Computed values

When KLaSi4 (Pmmm) (+3% biaxial strain in the (100) plane, other dimensions held) is calculated with MACE-MPA-0 (machine-learned potential), the E(ε) − E(0) is 12.14 meV per atom and the average in-plane stress (σxx + σyy)/2 (tensile > 0) is 2.490 GPa.
We ran PET-OMat-S+D3(BJ) (machine-learned potential) on Ca2SeSO6 (Pmn21) (+3.6% biaxial strain in the (001) plane) and found that its E(ε) − E(0) is 6.712 meV per atom and its average in-plane stress (σxx + σyy)/2 (tensile > 0) is 2.112 GPa.
We ran DFT-PBEsol on ScInGa2Al2N6 (Cm) (+1% biaxial strain in the (100) plane, other dimensions held) and found that its E(ε) − E(0) is 2.785 meV per atom and its average in-plane stress (σxx + σyy)/2 (tensile > 0) is 3.798 GPa.
We ran MACE-MPA-0 (machine-learned potential) on Sn4P3 (R-3m) (+1.5% uniaxial strain along [11-20], other dimensions held) and found that its E(ε) − E(0) is 1.284 meV per atom and its tension-positive uniaxial stress is 1.138 GPa.
When Sr2ZrSnO6 (I4/m) (-0.8% biaxial strain in the (100) plane) is calculated with DFT-PBEsol, the E(ε) − E(0) is 1.874 meV per atom and the average in-plane stress (σxx + σyy)/2 (tensile > 0) is -2.578 GPa.
We ran PET-OMat-S (machine-learned potential) on a sheet of SnBiSbTe4 (+1% uniaxial strain in its plane, at right angles to a shortest lattice vector) and found that its E(ε) − E(0) is 0.392 meV per atom and its in-plane uniaxial stress (+ tensile, − compressive) is 0.526 N/m.
We ran MACE-MPA-0+D3(BJ) (machine-learned potential) on HgTe (F-43m) (+2.4% uniaxial strain along [001], other dimensions held) and found that its E(ε) − E(0) is 3.053 meV per atom and its tension-positive uniaxial stress is 1.149 GPa.
We ran PET-OMat-S (machine-learned potential) on ordered Sn0.25Si0.25Ge0.5 (P3m1) (+3% uniaxial strain along [11-20], other dimensions held) and found that its E(ε) − E(0) is 6.974 meV per atom and its tension-positive uniaxial stress is 2.841 GPa.
When Tl2TaNbO6 (P4/mmm) (+3% uniaxial strain along [110]) is calculated with DFT-PBEsol, the E(ε) − E(0) is 8.614 meV per atom and the tension-positive uniaxial stress is 7.198 GPa.
When CoAgCuPd (P3m1) (+1.6% biaxial strain in the (0001) plane) is calculated with EAM (force field), the E(ε) − E(0) is 3.866 meV per atom and the average in-plane stress (σxx + σyy)/2 (tensile > 0) is 2.380 GPa.
We ran PBE+D3(BJ) on ordered Cd0.5Zn0.5Cl2 (C2/m) (+4.5% shear strain between [010] and [001]) and found that its E(ε) − E(0) is 2.999 meV per atom and its τ is 0.928 GPa.
When HfZrSi2O8 (I-4m2) (+3% biaxial strain in the (001) plane) is calculated with DFT (LDA), the E(ε) − E(0) is 22.97 meV per atom and the average in-plane stress (σxx + σyy)/2 (tensile > 0) is 10.84 GPa.
We ran DFT-PBEsol on ordered Zr0.5Ti0.5O2 (I-4m2) (+2.4% uniaxial strain along [110]) and found that its E(ε) − E(0) is 3.028 meV per atom and its tension-positive uniaxial stress is 3.294 GPa.
When vacancy-ordered double perovskite Rb2SnCl6 (+3% uniaxial strain along [110], other dimensions held) is calculated with DFT (r2SCAN), the E(ε) − E(0) is 1.840 meV per atom and the tension-positive uniaxial stress is 0.628 GPa.
We ran DFT-PBEsol on Li2HfMoO6 (R3) (+0.8% biaxial strain in the (0001) plane) and found that its E(ε) − E(0) is 1.170 meV per atom and its average in-plane stress (σxx + σyy)/2 (tensile > 0) is 2.350 GPa.
When Mn2PI (Cm) (-1% uniaxial strain along [100]) is calculated with SevenNet-0 (machine-learned potential) (remark: doubtful: it relaxed to a cell whose proportions differ from the given one's by over 8%), the E(ε) − E(0) is 0.508 meV per atom and the tension-positive uniaxial stress is -0.744 GPa.
We ran PET-OMat-S (machine-learned potential) on PtNiGe2 (Pmc21) (-0.8% biaxial strain in the (001) plane) and found that its E(ε) − E(0) is 0.763 meV per atom and its average in-plane stress (σxx + σyy)/2 (tensile > 0) is -1.012 GPa.
We ran MACE-MPA-0+D3(BJ) (machine-learned potential) on wurtzite MgTe (P63mc) (+1.5% biaxial strain in the (0001) plane, other dimensions held) and found that its E(ε) − E(0) is 4.132 meV per atom and its average in-plane stress (σxx + σyy)/2 (tensile > 0) is 1.271 GPa.
We ran SevenNet-0 (machine-learned potential) on rock-salt SrTe (Fm-3m) (+1.2% uniaxial strain along [001]) and found that its E(ε) − E(0) is 0.866 meV per atom and its tension-positive uniaxial stress is 0.594 GPa.
When TaWC (C2/m) (-1.2% biaxial strain in the (001) plane) is calculated with MACE-MPA-0 (machine-learned potential), the E(ε) − E(0) is 6.914 meV per atom and the average in-plane stress (σxx + σyy)/2 (tensile > 0) is -7.135 GPa.
We ran PBE+D3(BJ) on SnMgO2 (P21/m) (-1.5% biaxial strain in the (001) plane) and found that its E(ε) − E(0) is 1.285 meV per atom and its average in-plane stress (σxx + σyy)/2 (tensile > 0) is -0.959 GPa.
We ran MACE-MPA-0+D3(BJ) (machine-learned potential) on CdZnTe2 (P3m1) (-0.8% biaxial strain in the (0001) plane) and found that its E(ε) − E(0) is 1.063 meV per atom and its average in-plane stress (σxx + σyy)/2 (tensile > 0) is -0.686 GPa.
When ZrMoN2 (R-3m) (+1.5% biaxial strain in the (10-10) plane) is calculated with PET-OMat-S (machine-learned potential), the E(ε) − E(0) is 2.673 meV per atom and the average in-plane stress (σxx + σyy)/2 (tensile > 0) is 2.821 GPa.
When SrMgSe2 (R-3m) (-2.25% biaxial strain in the (0001) plane) is calculated with DFT-PBEsol, the E(ε) − E(0) is 8.239 meV per atom and the average in-plane stress (σxx + σyy)/2 (tensile > 0) is -2.402 GPa.
We ran SevenNet-l3i5 (machine-learned potential) on anatase (TiO2) (-3% biaxial strain in the (100) plane, other dimensions held) and found that its E(ε) − E(0) is 27.98 meV per atom and its average in-plane stress (σxx + σyy)/2 (tensile > 0) is -13.76 GPa.
When TiRuIrAl (P4mm) (+2% uniaxial strain along [110], other dimensions held) is calculated with PET-OMat-S (machine-learned potential), the E(ε) − E(0) is 6.353 meV per atom and the tension-positive uniaxial stress is 6.988 GPa.
We ran PET-OMat-S (machine-learned potential) on a 2D sheet of YLuCl6 (+1.5% biaxial strain in its plane) and found that its E(ε) − E(0) is 1.907 meV per atom and its avg. in-plane σ2D (tension > 0) is 0.391 N/m.
When Li2Zn3Te4 (P-43m) (-1.6% biaxial strain in the (111) plane) is calculated with PET-MAD-S 1.6 (machine-learned potential), the E(ε) − E(0) is 2.867 meV per atom and the average in-plane stress (σxx + σyy)/2 (tensile > 0) is -1.164 GPa.
When BaSrScNbO6 (P4/nmm) (-3.6% uniaxial strain along [110]) is calculated with DFT-PBE, the E(ε) − E(0) is 17.02 meV per atom and the tension-positive uniaxial stress is -11.14 GPa.
When MnCoB2 (Pmn21) (+1.6% uniaxial strain along [100]) is calculated with MACE-MPA-0 (machine-learned potential), the E(ε) − E(0) is 1.535 meV per atom and the tension-positive uniaxial stress is 3.992 GPa.
When In2GaSb3 (P3m1) (+1% biaxial strain in the (0001) plane) is calculated with DFT (LDA), the E(ε) − E(0) is 2.051 meV per atom and the average in-plane stress (σxx + σyy)/2 (tensile > 0) is 0.977 GPa.
We ran SevenNet-l3i5 (machine-learned potential) on Ga2LuAlO6 (R3) (+1% uniaxial strain along [0001]) and found that its E(ε) − E(0) is 0.719 meV per atom and its tension-positive uniaxial stress is 2.208 GPa.